Computed values

crystal; functional; remark; shortest Ta-N distance (adsorbate Ta, surface N) [Å]; nearest-neighbor distance from adsorbate Ta to surface Ta [Å]; shortest F-Ta distance (adsorbate F, surface Ta) [Å]; length of the longest Ta-F bond within the adsorbed species [Å]
TaF₅* on the N-terminated ε-TaN(101̄1) surface; rev-vdW-DF2; some starts fell apart, so it may be short-lived; 2.19; 2.89; 2.05; 2.20